crystal & space group & method & crystal density [g/cc] & mean nearest-neighbor separation [Å] & lattice constant a [Å] & lattice parameter c [Å] & mean nearest-neighbour (NN) distance of indium for a coordination number of 6 [Å] & mean nearest-neighbour (NN) distance of aluminum for a coordination number of 6 [Å] \\
\hline
MgCdAlIn₃S₈ & R3m, #160 & DFT (r2SCAN) & 4.135 & 2.496 & 7.593 & 18.45 & 2.616 & 2.471 \\